Computed values

[r2SCAN+rVV10] surface-fluorinated wurtzite ZnO(10-10), θ(F) = 11.9 nm⁻², ligand transfer F* + BCl3 → Cl* + BFCl2, which hands Cl to a top Zn atom (originally bonded to 4 F and 1 O; already with 1 Cl in place of as many F), 1.34 nm² surface cell (remark: the saddle covers only part of the step; the surface is metastable, as it has a lower form): Bader charge of the reacting Zn atom at the transition state = 1.38 e, Bader charge of the reacting F atom at the transition state = -0.76 e, Bader charge of the reacting B atom at the transition state = 2.13 e, Bader charge of the reacting Cl atom at the transition state = -0.71 e
[DFT (r2SCAN)] O vacancy (V_O) in an MIM stack of amorphous Ta2O5 with TiN(001) electrodes, 5.2 more O atoms/nm², within the amorphous Ta2O5 layer, d = 8.4 Å from the electrode's outermost plane, interface 2, 3 Ta neighbours, 8.6×10¹³ cm^-2 (remark: one site in one model; includes a wider rearrangement of the stack; a lone defect's would differ; not checked against measurements): formation energy with EF at the electrode Fermi level, relative to O2 molecules = 2.79 eV, energy change for transferring the O from this site into the electrode in place of an inner N, which shifts towards or into the interface (negative when favourable) = 2.96 eV, gettering energy of this site's O at pre-existing N vacancies in the electrode (negative = favorable) = -1.93 eV, E(O moved to nearer interface) − E(O at this site) = -0.12 eV